Sr2MoO5 in I4mm, on the lattice of Ba2MoO5 | GGA-PBEsol | calculated E_gap: 3.2 eV
BiInS3 in Cmc2_1 | rev-vdW-DF2 | volume per atom: 27 A^3/atom
bismuth telluride in Fdd2 | GGA-PBEsol | E_f: -0.1 eV/atom [lab value: Bi2Te3 (rhombohedral, R-3m): formation enthalpy -0.162 eV/atom (298 K)]
Be4CdSe2Te3 in R3m | PET-OMat-S (machine-learned potential) | bulk elastic modulus: 54 GPa